Computed values

reduced-density amorphous InGaZnO4 (ρ = 5.53 g cm⁻³), O atom (bonded to 1 In, 2 Ga and 1 Zn at 1.87 to 2.22 Å), no defects, quench #1 / r2SCAN with semicore states (remark: such values missed their lab check; a learned potential made the glass) / nuclear quadrupole coupling constant C_Q of ¹⁷O: -2.67 MHz
amorphous InGaZnO_x (In/Ga/Zn molar ratio 1/4/1), O atom (bonded to 1 In and 2 Ga; 2.94 Å from the defect) at an O vacancy (charge +2; the missing O was bonded to 3 Ga; nearest metals Ga at 1.8 Å, Ga at 2.1 Å, Ga at 2.3 Å, In at 2.8 Å and Ga at 3.3 Å) / r2SCAN (remark: such values missed their lab check; a learned potential made the glass; includes a lasting rearrangement of the glass) / nuclear quadrupole coupling constant C_Q of ¹⁷O: 5.93 MHz / EFG asymmetry parameter η: 0.31
a-InZnO (In:Zn = 2:1), O atom (bonded to 3 In; 2.58 Å from the defect) at an O vacancy holding one H (charge -1; as H on metal; the missing O was bonded to 3 In; nearest metals In at 1.5 Å, In at 2.1 Å, In at 2.4 Å, Zn at 2.4 Å and In at 3.6 Å) / HSE06 on r2SCAN geometries (remark: such values missed their lab check; a learned potential made the glass; it may ionize in a larger cell; metals trap two of the electrons, and in HSE06 such forms are almost never as stable as charge +1; includes a lasting rearrangement of the glass) / nuclear quadrupole coupling constant C_Q of ¹⁷O: 4.90 MHz
amorphous In-Ga-Zn oxide (In:Ga:Zn = 3:1:1), O atom (bonded to 2 In and 1 Zn at 1.92 to 2.10 Å), defect-free, quenched sample 4 / LAK on r2SCAN geometries (remark: such values missed their lab check; a learned potential made the glass) / nuclear quadrupole coupling constant C_Q of ¹⁷O: 3.98 MHz
amorphous In-Ga-Zn oxide (In:Ga:Zn = 1:1:4), O atom (bonded to 4 Zn at 1.93 to 2.01 Å), defect-free, quenched sample 1 / r2SCAN with semicore states (remark: such values missed their lab check; a learned potential made the glass; the sign means little, as η is near 1) / nuclear quadrupole coupling constant C_Q of ¹⁷O: -2.51 MHz
amorphous InGaZnO_x (In/Ga/Zn molar ratio 1/2/1), O atom (neighbours Ga at 1.81 Å (which has 4 O), Ga at 1.89 Å (5 O), Zn at 2.07 Å (5 O), Zn at 2.43 Å (5 O); 2.55 Å from the defect) at an O vacancy holding one H (charge -1; as H on metal; the missing O was bonded to 1 In, 2 Ga and 1 Zn; nearest metals Ga at 1.6 Å, In at 1.8 Å, Ga at 2.1 Å, Zn at 2.6 Å and Zn at 3.6 Å) / r2SCAN (remark: such values missed their lab check; a learned potential made the glass; metals trap two of the electrons, and in HSE06 such forms are almost never as stable as charge +1) / nuclear quadrupole coupling constant C_Q of ¹⁷O: -4.70 MHz / EFG asymmetry parameter η: 0.85
amorphous InGaZnO_x (In/Ga/Zn molar ratio 5/1/6), O atom (bonded to 2 In, 1 Ga and 1 Zn at 2.02 to 2.22 Å), no defects, quench #1 / HSE06 on r2SCAN geometries (remark: such values missed their lab check; a learned potential made the glass) / nuclear quadrupole coupling constant C_Q of ¹⁷O: -2.26 MHz
amorphous InGaZnO_x (In/Ga/Zn molar ratio 1/3/2), O atom (bonded to 1 In and 2 Ga; 2.95 Å from the defect) at an O vacancy holding one H (charge -1; as H on metal; the missing O was bonded to 2 In, 1 Ga and 1 Zn; nearest metals Ga at 1.8 Å, In at 1.9 Å, Zn at 2.6 Å, In at 3.0 Å and Ga at 3.6 Å) / r2SCAN (remark: such values missed their lab check; a learned potential made the glass; it may ionize in a larger cell; metals trap two of the electrons, and in HSE06 such forms are almost never as stable as charge +1) / nuclear quadrupole coupling constant C_Q of ¹⁷O: 4.51 MHz / EFG asymmetry parameter η: 0.20
a-InZnO (In:Zn = 1:1), O atom (bonded to 4 In; 2.85 Å from the defect) at interstitial H (charge +1; as a hydroxyl; nearest metals In at 2.3 Å, Zn at 2.5 Å, In at 2.6 Å, In at 2.6 Å and In at 2.9 Å) / r2SCAN (remark: such values missed their lab check; a learned potential made the glass) / nuclear quadrupole coupling constant C_Q of ¹⁷O: -1.57 MHz / EFG asymmetry parameter η: 0.82
amorphous In-Ga oxide (In:Ga = 3:1), O atom (bonded to 3 Ga; 3.07 Å from the defect) at an O vacancy holding two H (charge +2; as one H on metal and a hydroxyl; the missing O was bonded to 1 In and 2 Ga; nearest metals In at 1.8 Å, Ga at 1.8 Å, Ga at 2.7 Å, Ga at 2.9 Å and Ga at 3.5 Å) / LAK on r2SCAN geometries (remark: such values missed their lab check; a learned potential made the glass) / nuclear quadrupole coupling constant C_Q of ¹⁷O: 6.64 MHz
Ga2O3 in the amorphous state, O atom (bonded to 3 Ga at 1.80 to 1.90 Å), no defects, quench #4 / HSE06 on r2SCAN geometries (remark: such values missed their lab check; a learned potential made the glass) / nuclear quadrupole coupling constant C_Q of ¹⁷O: 5.11 MHz
a-InZnO (In:Zn = 1:2), O atom (bonded to 1 In and 3 Zn at 1.94 to 2.22 Å), no defects, quench #2 / LAK on r2SCAN geometries (remark: such values missed their lab check; a learned potential made the glass) / nuclear quadrupole coupling constant C_Q of ¹⁷O: 1.65 MHz
a-InGaO (In:Ga = 1:1), O atom (bonded to 2 In and 1 Ga; 3.51 Å from the defect) at interstitial H (charge +1; as a hydroxyl; nearest metals In at 2.7 Å, In at 2.7 Å, Ga at 2.8 Å, In at 2.8 Å and In at 2.9 Å) / r2SCAN (remark: such values missed their lab check; a learned potential made the glass; includes a lasting rearrangement of the glass) / nuclear quadrupole coupling constant C_Q of ¹⁷O: 5.39 MHz / EFG asymmetry parameter η: 0.13
amorphous In-Ga-Zn oxide (In:Ga:Zn = 3:2:1), O atom (bonded to 3 Ga at 1.88 to 1.93 Å), defect-free, quenched sample 1 / r2SCAN (remark: such values missed their lab check; a learned potential made the glass) / nuclear quadrupole coupling constant C_Q of ¹⁷O: 5.40 MHz / EFG asymmetry parameter η: 0.32
amorphous InGaZnO_x (In/Ga/Zn molar ratio 4/1/1), O atom (bonded to 2 In and 2 Ga; to 1 In, 2 Ga and 1 Zn without the defect; 2.62 Å from the defect) at interstitial H (charge -1; as H on metal; nearest metals Zn at 1.7 Å, Ga at 1.7 Å, Zn at 2.3 Å, Zn at 2.7 Å and Ga at 3.1 Å) / r2SCAN (remark: such values missed their lab check; a learned potential made the glass; usually not the lowest form at this charge) / nuclear quadrupole coupling constant C_Q of ¹⁷O: 3.04 MHz / EFG asymmetry parameter η: 0.85
amorphous InGaZnO_x (In/Ga/Zn molar ratio 1/3/6), O atom (bonded to 2 Ga and 2 Zn at 1.85 to 2.16 Å), no defects, quench #3 / r2SCAN with semicore states (remark: such values missed their lab check; a learned potential made the glass) / nuclear quadrupole coupling constant C_Q of ¹⁷O: 3.79 MHz
a-GaZnO (Ga:Zn = 1:1), O atom (bonded to 1 Ga and 2 Zn at 1.86 to 1.98 Å), no defects, quench #2 / r2SCAN (remark: such values missed their lab check; a learned potential made the glass) / nuclear quadrupole coupling constant C_Q of ¹⁷O: 5.30 MHz / EFG asymmetry parameter η: 0.12
amorphous InGaZnO_x (In/Ga/Zn molar ratio 1/1/2), O atom (bonded to 2 In, 1 Ga and 1 Zn; 3.15 Å from the defect) at an O vacancy (charge +2; the missing O was bonded to 1 In, 1 Ga and 2 Zn; nearest metals Zn at 1.7 Å, In at 2.3 Å, Ga at 2.5 Å, Zn at 3.1 Å and Zn at 3.3 Å) / r2SCAN (remark: such values missed their lab check; a learned potential made the glass; includes a lasting rearrangement of the glass; the sign means little, as η is near 1) / nuclear quadrupole coupling constant C_Q of ¹⁷O: -4.11 MHz / EFG asymmetry parameter η: 0.90
a-GaZnO (Ga:Zn = 1:2), O atom (bonded to 1 Ga and 2 Zn at 1.83 to 2.02 Å), no defects, quench #1 / r2SCAN with semicore states (remark: such values missed their lab check; a learned potential made the glass) / nuclear quadrupole coupling constant C_Q of ¹⁷O: 4.88 MHz
amorphous In-Ga-Zn oxide (In:Ga:Zn = 2:1:2), O atom (bonded to 2 In and 2 Zn; to 2 In, 1 Ga and 1 Zn without the defect; 2.80 Å from the defect) at an O vacancy holding one H (charge -1; as H on metal; the missing O was bonded to 2 Ga and 1 Zn; nearest metals Zn at 1.7 Å, Ga at 1.8 Å, Ga at 2.6 Å, Zn at 2.9 Å and In at 3.2 Å) / HSE06 on r2SCAN geometries (remark: such values missed their lab check; a learned potential made the glass; it may ionize in a larger cell; metals trap two of the electrons, and in HSE06 such forms are almost never as stable as charge +1; includes a lasting rearrangement of the glass) / nuclear quadrupole coupling constant C_Q of ¹⁷O: 1.85 MHz
a-InGaO (In:Ga = 1:2), O atom (bonded to 2 In and 1 Ga; 2.68 Å from the defect) at an O vacancy holding one H (charge +1; as H on metal; the missing O was bonded to 4 In; nearest metals In at 2.1 Å, In at 2.2 Å, In at 2.3 Å, Ga at 3.3 Å and In at 3.6 Å) / r2SCAN (remark: such values missed their lab check; a learned potential made the glass) / nuclear quadrupole coupling constant C_Q of ¹⁷O: 3.97 MHz / EFG asymmetry parameter η: 0.55
amorphous In-Ga-Zn oxide (In:Ga:Zn = 10:1:1), O atom (bonded to 2 In and 1 Ga; 3.85 Å from the defect) at interstitial H (charge -1; as a hydroxyl; nearest metals In at 2.4 Å, In at 2.5 Å, In at 2.6 Å, In at 2.9 Å and In at 3.1 Å) / r2SCAN (remark: such values missed their lab check; a learned potential made the glass; it may ionize in a larger cell; metals trap two of the electrons, and in HSE06 such forms are almost never as stable as charge +1) / nuclear quadrupole coupling constant C_Q of ¹⁷O: 5.58 MHz / EFG asymmetry parameter η: 0.49
amorphous In-Ga-Zn oxide (In:Ga:Zn = 4:2:3), O atom (bonded to 1 In, 2 Ga and 1 Zn at 1.89 to 2.61 Å), defect-free, quenched sample 2 / r2SCAN with semicore states (remark: such values missed their lab check; a learned potential made the glass) / nuclear quadrupole coupling constant C_Q of ¹⁷O: -3.38 MHz
amorphous In-Ga-Zn oxide (In:Ga:Zn = 2:1:1), O atom (bonded to 2 In and 1 Ga; 2.73 Å from the defect) at interstitial H (charge -1; as H on metal; nearest metals Ga at 1.6 Å, In at 2.1 Å, Ga at 2.9 Å, Ga at 3.3 Å and Ga at 3.7 Å) / LAK on r2SCAN geometries (remark: such values missed their lab check; a learned potential made the glass; usually not the lowest form at this charge; includes a lasting rearrangement of the glass) / nuclear quadrupole coupling constant C_Q of ¹⁷O: 4.91 MHz
amorphous InGaZnO_x (In/Ga/Zn molar ratio 2/1/3), O atom (bonded to 3 In and 1 Ga; 3.50 Å from the defect) at interstitial H (charge -1; as a hydroxyl; nearest metals Zn at 2.4 Å, Ga at 2.5 Å, In at 2.7 Å, In at 2.7 Å and In at 2.7 Å) / LAK on r2SCAN geometries (remark: such values missed their lab check; a learned potential made the glass; metals trap two of the electrons, and in HSE06 such forms are almost never as stable as charge +1; includes a lasting rearrangement of the glass; the sign means little, as η is near 1) / nuclear quadrupole coupling constant C_Q of ¹⁷O: 2.68 MHz
amorphous InGaZnO_x (In/Ga/Zn molar ratio 5/1/3), O atom (bonded to 1 In, 1 Ga and 2 Zn at 1.84 to 2.12 Å), no defects, quench #4 / r2SCAN (remark: such values missed their lab check; a learned potential made the glass) / nuclear quadrupole coupling constant C_Q of ¹⁷O: -2.48 MHz / EFG asymmetry parameter η: 0.84
a-GaZnO (Ga:Zn = 5:1), O atom (bonded to 2 Ga and 1 Zn; 3.93 Å from the defect) at an O vacancy (charge 0; the missing O was bonded to 3 Ga; nearest metals Ga at 1.6 Å, Ga at 1.6 Å, Ga at 2.3 Å, Ga at 3.3 Å and Ga at 3.7 Å) / r2SCAN (remark: such values missed their lab check; a learned potential made the glass; the sign means little, as η is near 1) / nuclear quadrupole coupling constant C_Q of ¹⁷O: -5.42 MHz / EFG asymmetry parameter η: 0.99
amorphous InGaZnO_x (In/Ga/Zn molar ratio 3/1/2), O atom (bonded to 2 In and 2 Zn; 3.76 Å from the defect) at an O vacancy holding one H (charge -1; as H on metal; the missing O was bonded to 3 In; nearest metals In at 1.5 Å, In at 2.2 Å, Ga at 2.5 Å, In at 2.7 Å and In at 3.5 Å) / LAK on r2SCAN geometries (remark: such values missed their lab check; a learned potential made the glass; it may ionize in a larger cell; metals trap two of the electrons, and in HSE06 such forms are almost never as stable as charge +1; includes a lasting rearrangement of the glass) / nuclear quadrupole coupling constant C_Q of ¹⁷O: -2.28 MHz
In2O3 in the amorphous state, O atom (of a hydroxyl; neighbours In at 2.15 Å (which has 5 O), In at 2.22 Å (5 O), In at 2.44 Å (6 O); H at 0.967 Å; 0.97 Å from the defect) at interstitial H (charge -1; as a hydroxyl; nearest metals In at 2.5 Å, In at 2.5 Å, In at 2.6 Å, In at 2.8 Å and In at 2.8 Å) / r2SCAN (remark: such values missed their lab check; a learned potential made the glass; it may ionize in a larger cell; metals trap two of the electrons, and in HSE06 such forms are almost never as stable as charge +1; includes a lasting rearrangement of the glass) / nuclear quadrupole coupling constant C_Q of ¹⁷O: -6.39 MHz / EFG asymmetry parameter η: 0.20
amorphous InGaZnO_x (In/Ga/Zn molar ratio 2/2/1), O atom (bonded to 2 In and 1 Ga; 2.82 Å from the defect) at interstitial H (charge +1; as a hydroxyl; nearest metals In at 2.6 Å, In at 2.8 Å, In at 2.9 Å, In at 3.0 Å and Ga at 3.1 Å) / r2SCAN (remark: such values missed their lab check; a learned potential made the glass) / nuclear quadrupole coupling constant C_Q of ¹⁷O: 4.82 MHz / EFG asymmetry parameter η: 0.57